When the reaction 2 C3H4F3S* → (C3H4F3S)2 at a full inhibitor layer of CF3C2H4SH (bound by CF3C2H4SH → C3H4SF3* + ½ H2; 6.1 per nm²) on bare copper(111) (in-plane cell area 1.48 nm²) is calculated with RPBE//r²SCAN+rVV10 (remark: r2SCAN+rVV10 missed its lab check on layers' densities and losses), the energy of reaction to the separated products is -2.40 eV. We ran transition-state theory on optB88-vdW//r²SCAN+rVV10 on the reaction O-H* + Hf(NMe2)4 → O-Hf(NMe2)3* + HNMe2 (Hf(NMe2)4 = tetrakis(dimethylamido)hafnium) at a full inhibitor layer of aniline (bound by aniline + OH* → C6H6N* + H2O; 4.9 per nm²) on hydroxylated (0001) surface of wurtzite ZnO with 5.6 bridging OH groups per nm² (surface cell area 1.44 nm², p = 10 Pa) (remark: not checked against measurements; from a constrained structure, not a true saddle; the final products' energy is unknown; the polar slab has an unscreened field; with estimated vibrations) and found that its log10 of the net rate per site in s⁻¹ at 150 °C, for this reaction in the absence of competing ones is -80.3, its log10 of the net rate per site in s⁻¹ at 250 °C, for this reaction in the absence of competing ones is -66.4 and its log10 of the net rate per site in s⁻¹ at 350 °C, for this reaction in the absence of competing ones is -57.0. We ran r²SCAN+rVV10 on bis(ethylcyclopentadienyl)ruthenium adsorbed on a full inhibitor layer of butylsilane (bound by SiH3(nBu) → SiC4H10* + H2; 6.3 per nm²), less one molecule per cell, on bare Ru(0001) (1.57 nm² cell) (remark: not checked against measurements; the reference layer relaxed to a lower form) and found that its molecular adsorption energy (negative if bound) is -0.64 eV. We ran r²SCAN+rVV10 on bis(acetylacetonato)dioxomolybdenum adsorbed on a full inhibitor layer of butanethiol (bound by BuSH → C4H9S* + ½ H2; 6.1 per nm²) on bare tungsten(110) (in-plane cell area 1.48 nm²) (remark: not checked against measurements) and found that its molecular adsorption energy (negative if bound) is -0.70 eV. When the reaction Ru(EtCp)2 → Ru(EtCp)* + EtCp* (opening one of the surface's Si-N bonds; Ru(EtCp)2 = bis(ethylcyclopentadienyl)ruthenium) on amorphous Si3N4 with 4.3 F and 4.3 NH per nm² (1.16 nm² cell) is calculated with optB88-vdW//r²SCAN+rVV10 (remark: not checked against measurements; its edge-sharing tetrahedra may be unusually reactive; one patch of a glass that a learned potential made; the slab has a lower form), the adsorbed-product state energy with respect to the isolated reactants is 1.40 eV. We ran optB88-vdW//r²SCAN+rVV10 on the reaction O-H* + MoO2Cl2 → O-MoO2Cl* + HCl at a full inhibitor layer of aniline (bound by aniline + NH2* → C6H6N* + NH3; 3.8 per nm²) on aminated monoclinic HfO2(001), with 3.8 bridging NH2 and 3.8 bridging OH per nm² (1.06 nm² cell) (remark: not checked against measurements; other bonds change too; the slab has a lower form) and found that its energy of the separated products relative to the separated reactants is 0.24 eV. We ran transition-state theory on r²SCAN+rVV10 on the reaction O-H* + CoCp(CO)2 → O-Co(CO)2* + CpH (CoCp(CO)2 = dicarbonyl(cyclopentadienyl)cobalt) at a full inhibitor layer of (dimethylamino)trimethylsilane (bound by SiMe3(NMe2) + H* → SiC3H9* + C2H7N; 2.8 per nm²), less one molecule per cell, on a-SiO2 (4.1 OH/nm²) (surface cell area 1.45 nm², p = 10 Pa) (remark: not checked against measurements; one patch of a glass that a learned potential made; the slab has a lower form; with estimated vibrations) and found that its log10 of the attempt frequency for reaction from the adsorbed state in s⁻¹ at 250 °C is 12.8 and its log10 of the first-order rate constant for reaction of the adsorbed species, in s⁻¹, at 250 °C is -7.9. When the reaction [C4H9S]* + MoO2Cl2 → Cl* + [C4H9S]MoO2Cl at a full inhibitor layer of butanethiol (bound by BuSH + OH* → C4H9S* + H2O; 5.8 per nm²) on (0001)-oriented hexagonal La2O3 with a hydroxyl-terminated surface carrying 10.0 OH sites per nm² (surface cell area 1.20 nm², p = 10 Pa) is calculated with transition-state theory on rev-vdW-DF2//r²SCAN+rVV10 (remark: not checked against measurements; from a constrained structure, not a true saddle; in the adsorbed product the ligand only bridges to the surface; other bonds change too; the constraint may raise the top; the slab has a lower form; the surface has many forms, and lower ones may exist; with estimated vibrations), the log10 of the net rate per site in s⁻¹ at 250 °C, for this reaction in the absence of competing ones is -14.9, the log10 of the net rate per site in s⁻¹ at 400 °C, for this reaction in the absence of competing ones is -11.9 and the log10 of the net rate per site in s⁻¹ at 550 °C, for this reaction in the absence of competing ones is -9.9. We ran rev-vdW-DF2//r²SCAN+rVV10 on the reaction [C5H4N]* + MoO2Cl2 → Cl* + [C5H4N]MoO2Cl* at a full inhibitor layer of pyridine (bound by pyridine → C5H4N* + ½ H2; 5.2 per nm²) on pristine cubic TaN(100), distorted (in-plane cell area 1.54 nm²) (remark: not checked against measurements; a higher saddle may lie on the way; from a constrained structure, not a true saddle; its electronic state is in doubt; the ideal slab's distortion is peculiar to this cell; the reference layer relaxed to a lower form; the top is only an upper limit; the top may be a constrained point on the way into the layer) and found that its apparent activation energy relative to the separated reactants is 2.61 eV. When the reaction Ru(acac)(CO)2* + H2 → RuH(CO)2* + Hacac on AlN(0001), with NH2 on three in four of the top Al atoms and NH3 on the rest, carrying the product of N-H* + Ru(acac)2(CO)2 → N-Ru(acac)(CO)2* + Hacac (in-plane cell area 1.00 nm²) is calculated with r²SCAN+rVV10 (remark: the polar slab has an unscreened field; the precursor's own reaction is doubtful), the d_TS(H–O) of the bond formed in the reaction is 1.51 angstrom, the d_TS(Ru–H) of the bond formed in the reaction is 1.70 angstrom, the H-H distance at the transition state, for a bond that the reaction breaks is 0.90 angstrom, the shorter of the two scissile ruthenium–oxygen bond distances at the transition state is 3.23 angstrom, the longer of the two scissile Ru–O bond lengths in the TS geometry is 3.82 angstrom and the lower limit of the transition-state imaginary frequency is 325 1/cm. When the reaction C8H18O3P* + H2 → OctPO3H2 + H* at a full inhibitor layer of octylphosphonic acid (bound by OctPO3H2 → PC8H18O3* + ½ H2; 5.9 per nm²) on bare Mo(110) (1.54 nm² cell) is calculated with RPBE//r²SCAN+rVV10 (remark: r2SCAN+rVV10 missed its lab check on layers' densities and losses; other bonds change too), the largest barrier from a minimum on the path itself is 0.81 eV, the energy of the separated products relative to the separated reactants is -4.17 eV and the desorption energy of the gaseous by-product is -5.59 eV. We ran transition-state theory on r²SCAN+rVV10 on the reaction RuCpEt(CO)2 → Ru(C5H5)Et(CO)* + CO* (RuCpEt(CO)2 = dicarbonyl(cyclopentadienyl)(ethyl)ruthenium) at a full inhibitor layer of acetic acid (bound by AcOH → C2H3O2* + ½ H2; 5.6 per nm²) on TiN (100), bare (surface cell area 1.78 nm², p = 10 Pa) (remark: not checked against measurements; a product has no bond to the surface, and might desorb; an unconfirmed saddle; its electronic state is in doubt; the product can fall back, so it assumes a further step that takes 1 s; with estimated vibrations) and found that its log10 of the net rate per site in s⁻¹ at 150 °C, for this reaction in the absence of competing ones is -37.3, its log10 of the net rate per site in s⁻¹ at 250 °C, for this reaction in the absence of competing ones is -33.3 and its log10 of the net rate per site in s⁻¹ at 350 °C, for this reaction in the absence of competing ones is -30.6. We ran r²SCAN+rVV10 on the reaction O-H* + Hf(NMe2)4 → O-Hf(NMe2)3* + HNMe2 (Hf(NMe2)4 = tetrakis(dimethylamido)hafnium) at a full inhibitor layer of 3-hexyne (bound by hexyne → C6H10*; 0.6 per nm²) on non-crystalline RuO2 skin on Ru(0001) carrying 3.8 OH groups per nm² (native oxide of ruthenium, modelled) (in-plane cell area 1.57 nm²) (remark: an unconfirmed saddle; one patch of a glass that a learned potential made) and found that its reacting H···N separation at the transition state is 1.56 angstrom, its reacting Hf···O separation at the transition state is 2.68 angstrom, its reacting O···H separation at the transition state is 1.07 angstrom and its reacting Hf···N separation at the transition state is 2.15 angstrom. We ran r²SCAN+rVV10 on the reaction O-[C4H12NSi]* + Ru(EtCp)2 → O-Ru(EtCp)* + [C4H12NSi]EtCp (Ru(EtCp)2 = bis(ethylcyclopentadienyl)ruthenium) at a full inhibitor layer of bis(dimethylamino)dimethylsilane (bound by SiMe2(NMe2)2 + H* → SiC4H12N* + C2H7N; 2.0 per nm²), less one molecule per cell, on Mo native oxide, modeled as a-MoO3 with 4.1 OH/nm² (in-plane cell area 1.46 nm²) (remark: not checked against measurements; one patch of a glass that a learned potential made) and found that its adsorbed-product state energy with respect to the isolated reactants is 1.59 eV and its energy of the separated products relative to the separated reactants is 2.78 eV. We ran optB88-vdW//r²SCAN+rVV10 on the reaction C4H12NOSi* + H2 → C4H13NOSi + H* at a full inhibitor layer of bis(dimethylamino)dimethylsilane (bound by SiMe2(NMe2)2 + H* → SiC4H12N* + C2H7N; 2.8 per nm²) on w-CoO(0001) with a bridging OH density of 5.7 × 10¹⁴ cm⁻² (Co native oxide model) (in-plane cell area 1.40 nm²) (remark: r2SCAN+rVV10 missed its lab check on layers' densities and losses; this method nearly closes the oxide's gap) and found that its energy barrier with respect to the adsorbed state is 0.70 eV, its apparent activation energy relative to the separated reactants is 0.62 eV, its adsorbed-product state energy with respect to the isolated reactants is 0.52 eV, its energy of the separated products relative to the separated reactants is 1.39 eV and its desorption energy of the gaseous by-product is 0.87 eV. We ran r²SCAN+rVV10 on the reaction HfCp(NMe2)3 → C11H22HfN3* + H* (by C-H scission; HfCp(NMe2)3 = (cyclopentadienyl)tris(dimethylamido)hafnium) on bare platinum(111) (in-plane cell area 1.07 nm²) (remark: its electronic state is in doubt) and found that its QTAIM charge of the reacting C atom at the transition state is 0.28 e and its QTAIM charge of the reacting H atom at the transition state is 0.07 e. We ran transition-state theory on optB88-vdW//r²SCAN+rVV10 on H2 adsorbed on hydroxylated monoclinic ZrO2(-111), with 4.5 bridging OH per nm², carrying the product of Mo(C6H6)2 → Mo(C6H6)* + C6H6 (surface cell area 1.33 nm², p = 10 Pa) (remark: not checked against measurements; the precursor's own reaction is doubtful) and found that its base-10 logarithm of the equilibrium fractional coverage of the intact adsorbate at 250 °C, without reactions is -7.6. We ran r²SCAN+rVV10 on the reaction Ge-H* + MoO2Cl2 → Ge-Cl* + MoHO2Cl on H-covered Si0.5Ge0.5(100)-(2×1) in which both atoms of every dimer carry one H each (in-plane cell area 1.22 nm²) (remark: one random arrangement of the alloy) and found that its length of the Ge-Cl bond created by the reaction, measured in the product is 2.19 angstrom. We ran transition-state theory on rev-vdW-DF2//r²SCAN+rVV10 on the reaction [C2H3O2]* + Hf(NMe2)4 → NMe2* + [C2H3O2]Hf(NMe2)3* (Hf(NMe2)4 = tetrakis(dimethylamido)hafnium) at a full inhibitor layer of acetic acid (bound by AcOH → C2H3O2* + H*; 3.2 per nm²) on clean C54-TiSi2(001) (surface cell area 1.57 nm², p = 10 Pa) (remark: not checked against measurements; from a constrained structure, not a true saddle; the product can fall back, so it assumes a further step that takes 1 s; the slab has a lower form; with estimated vibrations) and found that its log10 of the net rate per site in s⁻¹ at 150 °C, for this reaction in the absence of competing ones is -17.3, its log10 of the net rate per site in s⁻¹ at 250 °C, for this reaction in the absence of competing ones is -17.8 and its log10 of the net rate per site in s⁻¹ at 350 °C, for this reaction in the absence of competing ones is -18.2. We ran optB88-vdW//r²SCAN+rVV10 on the reaction [C4H9S]* + Ru(EtCp)2 → EtCp* + [C4H9S]Ru(EtCp) (Ru(EtCp)2 = bis(ethylcyclopentadienyl)ruthenium) at a full inhibitor layer of butanethiol (bound by BuSH + NH2* → C4H9S* + NH3; 3.4 per nm²) on dimerized Si(100)-(2×1) slab bearing one NH2 per dimer along one side of the row and one H per dimer along the other (in-plane cell area 1.18 nm²) (remark: not checked against measurements; from a constrained structure, not a true saddle) and found that its apparent activation energy relative to the separated reactants is 3.91 eV and its energy barrier with respect to the adsorbed state is 4.81 eV.